According to r²SCAN+rVV10, an adatom of Si on free-standing monolayer MoSi2N4 (remark: not checked against measurements) has a formation energy when neutral (from diamond-structure Si) of 4.00 eV.
According to r²SCAN+rVV10, F on S's site in free-standing monolayer GeS (puckered) (remark: a lower bound, as the guest's own compounds aren't counted; not checked against measurements) has a defect formation energy in the neutral charge state, Ge-rich limit, F2 gas as the F reservoir of -1.58 eV and a defect formation energy in the neutral charge state, S-rich limit, F2 gas as the F reservoir of -1.26 eV.
According to rev-vdW-DF2, F_Se in free-standing puckered monolayer GeSe (remark: not checked against measurements) has a neutral defect formation energy referenced to F2 gas and solid Se of -1.25 eV.
At the hybrid DFT (HSE06) level, Te_Se–V_Se complex with both defects in the same Se plane of free-standing monolayer 2H-WSe2 (remark: a lower bound, as the guest's own compounds aren't counted; not checked against measurements) shows a formation energy of the neutral defect (W-rich, Te from solid Te) of 1.78 eV and a formation energy of the neutral defect (Se-rich, Te from solid Te) of 3.72 eV.
At the r²SCAN+rVV10 level, Te-site Pb in free-standing 2H-MoTe2 single layer (remark: not checked against measurements) shows an E_f(q=0) relative to fcc Pb and solid Te of 2.04 eV.
At the hybrid DFT (HSE06) level, a pair of Cl-on-S defects facing each other across a suspended 2H-WS2 monolayer (remark: not checked against measurements) shows an E_f (q = 0) relative to Cl2 gas and α-S of 3.44 eV.
According to hybrid DFT (HSE06), Hf on Se's site in free-standing monolayer 2H-MoSe2 (remark: not checked against measurements) has a charge-neutral formation energy with chemical potentials from hcp Hf and solid Se of 2.52 eV.
At the r²SCAN+rVV10 level, interstitial Ti inside the layer in free-standing monolayer TiS3 (remark: depends on the cell's size; a carrier spreads over the cell; the same atoms are lower as another defect; not checked against measurements) shows an E_form of the neutral defect relative to bulk hcp Ti of -0.55 eV, a defect formation energy in the neutral charge state, Ti-rich limit of -0.55 eV and a defect formation energy in the neutral charge state, S-rich limit of 3.92 eV.